Simulation summary

| compound | case | theory | result |
|---|---|---|---|
| clean (111) surface of copper | reaction AlMe2(OiPr) → AlMe(OiPr)* + Me* (AlMe2(OiPr) = isopropoxodimethylaluminium) at a full inhibitor layer of butanethiol (bound by BuSH → C4H9S* + ½ H2; 6.1 per nm²), less one molecule per cell,, 1.48 nm² supercell | r²SCAN+rVV10 | reacting Al-C distance at the transition state 2.22 Å; reacting Al-Cu distance at the transition state 2.87 Å; reacting C-Cu distance at the transition state 2.09 Å |
| clean (0001) surface of ruthenium | reaction AlEt3 → AlEt2* + Et* (AlEt3 = triethylaluminium) at a full inhibitor layer of (dimethylamino)trimethylsilane (bound by SiMe3(NMe2) → SiC5H14N* + ½ H2; 1.9 per nm²), less one molecule per cell,, 1.57 nm² supercell | r²SCAN+rVV10 | reacting Al-C distance at the transition state 3.43 Å; reacting Al-Ru distance at the transition state 3.06 Å; reacting C-Ru distance at the transition state 2.15 Å |